Simulation summary

* CaBe2Ge2-type CeNi2As2, (100) surface, 8.3 Å film: PBEsol surface energy γ 1.16 J m-2
* Zr3InC [C2/m], (110) surface, 8.4 Å film: SG4 (remark: doubtful: it includes the strain energy of another functional's geometry) surface energy γ 1.92 J m-2
* Ag2HgGeSe3Te [Cm, monoclinic], (010) surface, 4.2 Å film: PBEsol surface energy γ 0.36 J m-2
* ZnGeN2 [I-42d, tetragonal], (110) surface, 8.0 Å film: SOGGA (remark: doubtful: it includes the strain energy of another functional's geometry) surface energy γ 1.91 J m-2
* TaV5C6 [C2/m, monoclinic], (010) surface, 8.9 Å film: PBEsol surface energy γ 3.33 J m-2
* Ti3Co2Cu [P4/mmm], (110) surface, 8.3 Å film: optB86b-vdW (remark: doubtful: it includes the strain energy of another functional's geometry) surface energy γ 2.01 J m-2
* W6Mo [C2/m, monoclinic], (110) surface, 8.7 Å film: EAM (force field) surface energy γ 2.82 J m-2
* Li2SrSnSe4 [I-42m], (100) surface, 7.0 Å film: r2SCAN+SOC (remark: doubtful: it includes the strain energy of another functional's geometry) surface energy γ 0.34 J m-2
* ordered Cd0.4Hg0.4Zn0.2Se [I-4m2, tetragonal], (100) surface, 8.5 Å film: r2SCAN+rVV10 (remark: doubtful: it includes the strain energy of another functional's geometry) surface energy γ 0.39 J m-2
* Cs2AuBr7 [I4/mmm, tetragonal], (100) surface, 8.0 Å film: BLYP (remark: doubtful: it includes the strain energy of another functional's geometry) surface energy γ 0.07 J m-2
* Y3ScIr4 [P4/mmm, tetragonal], (110) surface, 6.9 Å film: r²SCAN surface energy γ 1.65 J m-2
* Rb4OBr2 [I4/mmm, tetragonal], (100) surface, 8.1 Å film: WC (remark: doubtful: it includes the strain energy of another functional's geometry) surface energy γ 0.15 J m-2